DFT results

HSE06 run on SrMg2F6 (P-31m), (11-20) surface, 10.5 Å film finished: computed direct band gap = 8.200 eV
HSE06 run on Rb1 Sc1 Te2 (R3m), S on the Te site (site 2 of 2), 1-in-14 replacement finished: computed largest Eg near the Fermi energy = 1.779 eV, computed ε(lowest unoccupied) − ε(highest occupied) = 1.779 eV
OFR2 run on C15 YbIr2, Ca on the Yb site, 1-in-8 replacement (remark: doubtful: it includes the strain energy of another functional's geometry) finished: energy of substitution = 0.72 eV
PBEsol run on LaAg6Al6 (C2/m), neutral Ag vacancy (site 2 of 3), 26-atom cell, from the pure elements finished: energy of formation = 1.17 eV
PBEsol run on Sr2TiSnO6 (Fm-3m) finished: maximum zone-centre vibrational frequency of the computational cell = 822.2 cm^-1
PBEsol run on Si6 Sn1 (C2/m), neutral Sn vacancy, periodic cell with 42 atoms finished: average outward relaxation of the first-neighbor shell around the defect = -0.648 Å, maximum host-atom displacement = 0.764 Å
r2SCAN run on Al2 Ca4 N1 (I41/amd), (110) surface, d_slab = 6.8 Å finished: surface energy σ = 0.97 J/m²
LDA (VWN) run on Al1 In2 Pt1 Sn2 Sr3 (Amm2) finished: average DOS within approximately ±0.4 eV of the Fermi level = 0.463 states/eV per atom
EV93 run on Ba1 Cu1 Ga2 (Cmcm) finished: average DOS within approximately ±0.2 eV of the Fermi level = 0.467 states/eV per atom
r²SCAN+SOC run on Mo8 W1 (I4/mmm), neutral W-on-Mo antisite (next to 6 Mo and 2 W), periodic cell with 27 atoms finished: average DOS within approximately ±0.4 eV of the Fermi level = 0.569 states/eV per atom
PET-OMat-S (machine-learned potential) run on Pd1 Ru1 Zr2 (P4/mmm), neutral Ru vacancy, 32-atom supercell, elemental reference states finished: energy of formation = 1.61 eV
r2SCAN run on TaVB3 (Cmcm) finished: a-axis length = 3.192 Å, lattice parameter b = 18.71 Å, unit-cell parameter c = 3.047 Å